Computed values

Task: estimate the r2SCAN+D3(BJ) result for monoclinic Sc4GeO8 in No. 12 (remark: doubtful).
Answer: hole effective mass (harmonic mean over directions) 6.701 mₑ